a-HfO₂ (6.7 F/nm²), N atom (bonded to 2 C and Si, and to Hf of the surface) of intact adsorbed SiMe3(NMe2), coverage 0.84 × 10¹⁴ cm⁻² / r2SCAN ΔSCF on r2SCAN+rVV10 geometries (remark: not checked against measurements; one small patch, and a learned potential made the glass; the surface is metastable, as it has a lower form) / N 1s core-level shift relative to N bonded to 2 C and one Si in gas-phase SiMe3(NMe2) 1.12 eV / initial-state contribution to the N 1s core-level shift relative to N bonded to 2 C and Si in gas-phase SiMe3(NMe2) 2.50 eV / N 1s binding energy shift due to final-state screening (reference: nitrogen attached to 2 C and one Si in an isolated SiMe3(NMe2) molecule) -1.38 eV
adsorbate-free Ru (0001) facet, N atom (in C6H18HfN3; bonded to 2 C and Hf, and to Ru of the surface; one of 2 alike) of the adsorbed product of the step Hf(NMe2)4 → Hf(NMe2)3* + NMe2*, coverage 0.99 × 10¹⁴ cm⁻² / r2SCAN ΔSCF on r2SCAN+rVV10 geometries (remark: not checked against measurements; the product may have lower forms) / N 1s core-level shift relative to N bonded to 2 C and Hf in gas-phase Hf(NMe2)4 (adsorbate-free surface's work function added) 0.69 eV / initial-state contribution to the N 1s core-level shift relative to N bonded to 2 C and Hf in gas-phase Hf(NMe2)4, with the work function of the adsorbate-free surface added 2.96 eV / final-state (screening) part of the N 1s shift (relative to N bonded to 2 C and Hf in gaseous Hf(NMe2)4, after adding the adsorbate-free surface's work function) -2.27 eV
monoclinic ZrO₂(-111) hydroxylated to 4.5 bridged OH groups/nm², N atom (in C6H17N2OZr; bonded to 2 C and Zr, and to Zr of the surface) of the adsorbed product of the step O-Zr(NEtMe)3* + H2O → O-Zr(NEtMe)2(OH)* + HNEtMe (earlier: Zr(NEtMe)4 binds at O-H and loses NEtMe as HNEtMe), coverage 0.75 × 10¹⁴ cm⁻² / HSE06 ΔSCF on r2SCAN+rVV10 geometries (remark: not checked against measurements; the product may have lower forms) / N 1s binding energy shift relative to N bonded to 2 C and Zr in gas-phase TEMAZ 0.14 eV
zinc-blende GaAs (F-43m), N on As's site next to a vacancy of Ga, charge -3, atom: N with 3 Ga at 1.92 Å, part of the defect / HSE06 ΔSCF on r2SCAN geometries (remark: such values missed their lab check; one k-point can split like atoms by about 0.3 eV) / N 1s BE shift referenced to the nitrogen-on-arsenic defect with charge 0 -1.93 eV
surface of dried amorphous SiO₂, with exposed Si atoms under strain and 1.4 free OH per square nanometre, N atom (in C3H8N; bonded to 2 C, and to Si of the surface) of reacted Zr(NEtMe)4 (split into C9H24N3Zr (on O and Si) and C3H8N (on Si)), coverage 0.69 × 10¹⁴ cm⁻² / HSE06 ΔSCF on r2SCAN+rVV10 geometries (remark: not checked against measurements; one small patch, and a learned potential made the glass; the surface is metastable, as it has a lower form; other products may be lower) / N 1s binding energy shift relative to N bonded to 2 C and Zr in gas-phase TEMAZ 0.62 eV
non-crystalline InGaZnO₄ carrying 6.9 OH per nm² of surface, N atom (bonded to 2 C, and to Zn of the surface) of intact adsorbed pyridine, coverage 0.86 × 10¹⁴ cm⁻² / r2SCAN ΔSCF on r2SCAN+rVV10 geometries (remark: not checked against measurements; one small patch, and a learned potential made the glass; the surface is metastable, as it has a lower form; a bond of the surface opens) / core-level N 1s binding-energy shift (relative to N bonded to 2 C in gaseous pyridine) 0.08 eV / initial-state part of the N 1s shift (relative to N bonded to 2 C in gaseous pyridine) 1.47 eV / final-state (screening) part of the N 1s shift (relative to N bonded to 2 C in gaseous pyridine) -1.39 eV
bare (0001)-oriented β-Si₃N₄ surface, N atom (in C2H6N; bonded to 2 C, and to Si of the surface) of the adsorbed product of the step SiMe3(NMe2) → SiMe3* + NMe2*, coverage 0.67 × 10¹⁴ cm⁻² / r2SCAN ΔSCF on r2SCAN+rVV10 geometries (remark: not checked against measurements; the surface is metastable, as it has a lower form; the product may have lower forms) / N 1s core-level shift relative to N bonded to 2 C and one Si in gas-phase SiMe3(NMe2) 0.05 eV / initial-state contribution to the N 1s core-level shift relative to N bonded to 2 C and Si in gas-phase SiMe3(NMe2) 1.31 eV / N 1s binding energy shift due to final-state screening (reference: nitrogen attached to 2 C and one Si in an isolated SiMe3(NMe2) molecule) -1.26 eV
clean NiSi(010) surface (indexed in Pnma with b as the shortest axis), N atom (bonded to 2 Si and 2 Ni of the surface) of adsorbed atomic N, coverage 0.89 × 10¹⁴ cm⁻² / RPBE ΔSCF on r2SCAN+rVV10 geometries (remark: not checked against measurements; the thin slab distorts; the surface is metastable, as it has a lower form) / N 1s binding energy shift relative to N bonded to 3 H in gas-phase NH₃, with the work function of the adsorbate-free surface added -4.32 eV
α-gallium nitride, nitrogen self-interstitial, charge -1, atom: N with 1 N at 1.45 Å and 2 Ga at 1.82 Å, bonded to the defect's own N / r2SCAN ΔSCF (remark: such values missed their lab check) / N 1s core-level binding energy shift from the defect-free crystal -1.19 eV / N 1s BE shift due to initial-state effects, relative to the perfect lattice -1.46 eV / screening contribution to the N 1s binding-energy shift with respect to the pristine crystal 0.27 eV
wurtzite AlN (P63mc), N on Al's site, charge 0, atom: N with 3 N at 1.54 to 1.57 Å, part of the defect / r2SCAN ΔSCF (remark: such values missed their lab check) / N 1s core-level binding energy shift from the defect-free crystal 4.53 eV / N 1s BE shift due to initial-state effects, relative to the perfect lattice 4.98 eV / screening contribution to the N 1s binding-energy shift with respect to the pristine crystal -0.45 eV
disilicon dinitride oxide (Si₂N₂O) (Cmc2₁, no. 36), complex of a nitrogen-on-oxygen antisite and an oxygen vacancy, charge -1, atom: N with 2 Si at 1.62 Å, part of the defect / HSE06 ΔSCF on r2SCAN geometries (remark: such values missed their lab check) / N 1s core-level binding energy shift from the defect-free crystal -3.40 eV
adsorbate-free Ir (111) facet, N atom (bonded to 2 C and Ti, and to Ir of the surface; one of 3 alike) of intact adsorbed Ti(NMe2)4, coverage 0.98 × 10¹⁴ cm⁻² / RPBE ΔSCF on r2SCAN+rVV10 geometries (remark: not checked against measurements) / XPS chemical shift of N 1s relative to nitrogen bonded to 2 C and Ti in gaseous tetrakis(dimethylamido)titanium, corrected by adding the adsorbate-free substrate's work function 1.29 eV
non-crystalline Al₂O₃ carrying 7.2 OH per nm² of surface, N atom (in C12H31N4W; bonded to 2 C and W; accepting an H bond from O) of reacted W(NtBu)2(NMe2)2 (turned into C12H31N4W (with H from the slab, on O)), coverage 0.45 × 10¹⁴ cm⁻² / PBEsol ΔSCF on r2SCAN+rVV10 geometries (remark: not checked against measurements; one small patch, and a learned potential made the glass; the surface is metastable, as it has a lower form; other products may be lower) / core-level N 1s binding-energy shift (relative to N bonded to 2 C and W in gaseous W(NtBu)2(NMe2)2) 0.12 eV
bare Mo(110), N atom (in C10H24MoN3; bonded to 2 C and Mo) of reacted Mo(NtBu)2(NMe2)2 (split into C10H24MoN3 (on Mo) and C2H6N (on Mo)), coverage 0.65 per nm² / PBEsol ΔSCF on r2SCAN+rVV10 geometries (remark: not checked against measurements; other products may be lower) / core-level N 1s binding-energy shift (relative to N bonded to 2 C and Mo in gaseous Mo(NtBu)2(NMe2)2, after adding the adsorbate-free surface's work function) -0.34 eV
Si₃N₄/Al₀.₂₅Ga₀.₇₅N (polar faces), N atom (bonded to 3 Si at 1.73 to 1.80 Å; 1.8 Å from the defect's centre; 1.7 Å into the amorphous Si3N4 from the interface at the N face (000-1) of Al0.25Ga0.75N) at a Si dangling bond (backed by three N) (charge +1; 0.6 Å into the amorphous Si3N4 from the interface at the N face (000-1) of Al0.25Ga0.75N) in a stack / PBEsol ΔSCF on HSE06 geometries (remark: atoms' shifts narrowly missed their lab check; one small model of the interface) / N 1s chemical shift relative to the same atom in the absence of the defect 0.57 eV / N 1s chemical shift due to initial-state effects, relative to the same atom in the defect-free system 0.57 eV / N 1s chemical shift due to final-state effects, relative to the same atom in the defect-free system 0.00 eV
silicon (100) surface in the 2×1 reconstruction with one hydrogen atom bonded to each dimer atom, N atom (in C4H13N2Si; bonded to 2 C and Si; one of 2 alike) of the adsorbed product of the step Si-H* + SiH(NMe2)3 → Si-SiH(NMe2)2* + HNMe2, coverage 0.85 × 10¹⁴ cm⁻² / HSE06 ΔSCF on r2SCAN+rVV10 geometries (remark: not checked against measurements; the product may have lower forms) / chemical shift ΔE_b of the N 1s core level relative to N with 2 C and one Si as bonded neighbours in an isolated HSi(NMe2)3 molecule -0.90 eV
Si-terminated bare CoSi₂(111) surface (outermost trilayer Si-Co-Si), N atom (bonded to 2 H and C, and to Si of the surface) of intact adsorbed MeNH2, coverage 0.91 × 10¹⁴ cm⁻² / r2SCAN ΔSCF on r2SCAN+rVV10 geometries (remark: not checked against measurements) / core-level N 1s binding-energy shift (relative to N bonded to 2 H and C in gaseous MeNH2, after adding the adsorbate-free surface's work function) 1.13 eV / initial-state part of the N 1s shift (relative to N bonded to 2 H and C in gaseous MeNH2, after adding the adsorbate-free surface's work function) 4.27 eV / final-state (screening) part of the N 1s shift (relative to N bonded to 2 H and C in gaseous MeNH2, after adding the adsorbate-free surface's work function) -3.14 eV
Si₃N₄/GaN (polar faces), N atom (bonded to 1 H at 1.03 Å, 2 Si at 1.83 to 1.88 Å and 1 Ga at 1.99 Å; 3.0 Å from the defect's centre; 1.0 Å into the amorphous Si3N4 from the interface at the Ga face (0001) of GaN) at an N vacancy (charge -1; 3.7 Å into the amorphous Si3N4 from the interface at the Ga face (0001) of GaN) in a stack / r2SCAN ΔSCF on HSE06 geometries (remark: atoms' shifts narrowly missed their lab check; one small model of the interface; includes a wider rearrangement of the stack; atoms move off their sites) / N 1s chemical shift relative to the same atom in the absence of the defect -0.54 eV
boron nitride (BN) (F-43m, no. 216), carbon-on-boron substitution, charge +1, atom: N with 1 C at 1.51 Å and 3 B at 1.60 Å, 1.5 Å from the defect / HSE06 ΔSCF on r2SCAN geometries (remark: such values missed their lab check) / N 1s core-level binding energy shift from the defect-free crystal 1.80 eV
adsorbate-free W (110) facet, N atom (in C6H18HfN3; bonded to 2 C and Hf) of the adsorbed product of the step Hf(NMe2)4 → Hf(NMe2)3* + NMe2*, coverage 0.88 × 10¹⁴ cm⁻² / r2SCAN ΔSCF on r2SCAN+rVV10 geometries (remark: not checked against measurements; the product may have lower forms; the hole is probably overscreened in this small cell; a charge-transfer final state, so the main line may lie higher) / N 1s core-level shift relative to N bonded to 2 C and Hf in gas-phase Hf(NMe2)4 (adsorbate-free surface's work function added) 0.07 eV / final-state (screening) part of the N 1s shift (relative to N bonded to 2 C and Hf in gaseous Hf(NMe2)4, after adding the adsorbate-free surface's work function) -1.72 eV
bare TiN(100), N atom (bonded to O, and to Ti of the surface) of intact adsorbed NO, coverage 0.86 per nm² / r2SCAN ΔSCF on r2SCAN+rVV10 geometries (remark: not checked against measurements) / N 1s binding energy shift relative to N bonded to 3 H in gas-phase NH₃, with the work function of the adsorbate-free surface added -5.78 eV / initial-state (IS) shift of the N 1s core-electron binding energy from that of N attached to 3 H in gaseous NH₃, corrected by adding the adsorbate-free surface's work function 0.01 eV / core-hole screening part of ΔE_B(N 1s) relative to N coordinated by 3 H in NH₃(g), with the adsorbate-free work function Φ added -5.79 eV